DFT results

When In4CuLa [Cmcm, #63] is calculated with r2SCAN, the bulk modulus B is 64 GPa.
We ran r2SCAN on Fr2MnFe(CN)6 [Fm-3m] and found that its volume is 18.1 Å³/atom.